{"compound": "a-HfO2 surface, OH coverage 6.7 nm⁻²", "system": "reaction O-H* + Ta(NtBu)(NEt2)3 → O-Ta(NtBu)(NEt2)2* + HNEt2 (first ligand exchange), surface cell area 1.19 nm²", "method": "r²SCAN+rVV10", "remark": "this method missed its lab check on barriers; a barrierless path may exist; crowded by its periodic images; one patch of a glass that a learned potential made; other bonds change too", "barrier for the back reaction of the adsorbed products [eV]": 0.81}
{"compound": "an As dangling bond (backed by one Al, one Ga and one In) near the interface of Al2O3 on As-terminated In0.5Ga0.5As(001)", "system": "1.0 Å into the In0.5Ga0.5As from interface 2, the lower As-terminated (001) face of In0.5Ga0.5As against Al2O3, total charge +1, reaction: As-H + H in a bond of the channel → bare As + H2", "method": "r2SCAN", "remark": "one path at one site in one model; the bonds that change differ from those named; the climb out of an intermediate well exceeds this barrier; more than one step, with one saddle converged; not checked against measurements", "activation energy for the reverse reaction, Ea,r [eV]": 0.73}
{"compound": "α-cristobalite SiO2(101) with 4.9 F per nm²", "system": "etch step (*O)2SiF2 + HF(g) + NH3(g) → (*O)SiF3 + *OH + NH3(g) (HF breaking the Si-O back bond, with NH3 as the proton's relay; once the site has reacted with 1 HF), 1.63 nm² cell", "method": "HSE06-D3(BJ)//r²SCAN+rVV10 with a ωB97M-V cluster correction", "remark": "r2SCAN+rVV10 missed its lab check on barriers; a barrierless path may exist; a higher saddle may lie on the way; the saddle covers only a later part of the step; the saddle covers only part of the step", "transition-state energy relative to the adsorbed products [eV]": 0.19}
{"compound": "V_O close to the interface of SiO2 with unstrained Si0.25Ge0.75(001)", "system": "0.1 Å into the Si0.25Ge0.75 from interface 1, total charge 0, reaction: Si-Si + H2 → Si-H + H-Si", "method": "HSE06", "remark": "one path at one site in one model; may include a change elsewhere in the stack; not checked against measurements", "activation energy for the reverse reaction, Ea,r [eV]": 2.09}
{"compound": "bare silicon (100) surface with p(2×2) buckled dimers", "system": "reaction ZrCl4 → ZrCl3* + Cl* (dissociative adsorption), 1.18 nm² surface cell", "method": "RPBE//r²SCAN+rVV10", "remark": "r2SCAN+rVV10 missed its lab check on barriers; a higher saddle may lie on the way; the saddle covers only a later part of the step; the saddle covers only part of the step", "ΔE‡_rev [eV]": 0.04}
{"compound": "hydroxylated rutile SnO2 (110) surface with terminal and bridging OH densities of 4.7 and 4.7 nm⁻² respectively", "system": "reaction O-ZnEt* + H2O → O-Zn(OH)* + C2H6 (co-reactant's ligand exchange; following O-H* + ZnEt2 → O-ZnEt* + C2H6; the grafted Zn is bonded to one O and one OH of the surface), surface cell area 1.29 nm²", "method": "rev-vdW-DF2//r²SCAN+rVV10", "remark": "r2SCAN+rVV10 missed its lab check on barriers; a lower path may exist; other bonds change too; sensitive to the slab's thickness", "barrier for the back reaction of the adsorbed products [eV]": 1.49}
{"compound": "Ge(100)-(2×1), with one Cl on each dimer atom", "system": "etch step Br(g) → Br (on the site's own Ge), with none of the surface's bonds parted (the first reaction of Br• near the Ge-Ge dimer bond of (*Ge)2(*GeCl)GeCl), 1.28 nm² cell", "method": "HSE06-D3(BJ)//r²SCAN+rVV10", "remark": "this method missed its lab check on barriers; a barrierless path may exist; another bond may react more easily; its electronic state is in doubt; semilocal DFT tends to lower or remove radicals' barriers; the etchant has already bound at the start; the saddle covers only part of the step; the saddle may be that of another motion", "backward reaction barrier [eV]": 0.21}
{"compound": "otherwise H-covered Si(110)", "system": "reaction PH2* + H* → PH* + H2(g) (elimination from an adsorbed fragment; the group's H leaves with the other site's H) at two bonded surface atoms (Ge-PH2 and Ge-H), 1.25 nm² cell", "method": "RPBE//r²SCAN+rVV10", "remark": "not checked against measurements; the path's product lies well above the lowest", "transition-state energy relative to the adsorbed products [eV]": 0.06}
{"compound": "an O vacancy near the interface of Al2O3 on In-terminated InAs(001)", "system": "0.4 Å into the amorphous Al2O3 from interface 1, the upper cation-terminated (001) face of InAs against Al2O3, total charge 0, reaction: the O vacancy + H2 → 2 H on its cations", "method": "RPBE", "remark": "one path at one site in one model; the H2 is bound to the site; an end point may not be fully relaxed; may include a change elsewhere in the stack; not checked against measurements", "activation energy for the reverse reaction, Ea,r [eV]": 0.76}
{"compound": "hydroxylated α-Al2O3(0001), with 15.3 bridging OH per nm²", "system": "reaction O-H* + Ga(NMe2)3 → O-Ga(NMe2)2* + HNMe2 (first ligand exchange), 1.37 nm² cell", "method": "HSE06-D3(BJ)//r²SCAN+rVV10", "remark": "r2SCAN+rVV10 missed its lab check on barriers; a lower path may exist; other bonds change too", "transition-state energy relative to the adsorbed products [eV]": 0.64, "effective barrier with desorption included (largest climb from any state to a later one along the reaction path) [eV]": 0.69}
{"compound": "AlN(10-10) with each topmost Al capped by one OH and each topmost N by one H", "system": "etch step *Al + *OH + HCl(g) + H2O(g) → *Al-Cl + H2O(g) + H2O(g) (HCl turning OH into H2O, with H2O as the proton's relay), 0.93 nm² supercell", "method": "r²SCAN+rVV10", "remark": "not checked against measurements; a higher saddle may lie on the way; the saddle covers only a later part of the step; the saddle covers only part of the step; the surface is metastable, as it has a lower form", "activation energy Ea of the reverse reaction from an intermediate [eV]": 0.65}
{"compound": "amorphous Si3N4 with 4.3 NH2 and 4.3 NH per nm²", "system": "etch step (*N)3Si(NH2) + HCl(g) → (*N)2SiCl(NH2) + *NH (HCl breaking the Si-N back bond), starting geometry around one Si atom: Si-N bonds of 1.73, 1.73, 1.79 and 1.79 Å, in a cell of 1.16 nm²", "method": "HSE06-D3(BJ)//r²SCAN+rVV10", "remark": "r2SCAN+rVV10 missed its lab check on barriers; a higher saddle may lie on the way; its edge-sharing tetrahedra may be unusually reactive; one patch of a glass that a learned potential made; one site of one small amorphous model; the saddle covers only a later part of the step; the saddle covers only part of the step; the surface is metastable, as it has a lower form", "backward reaction barrier [eV]": 0.04}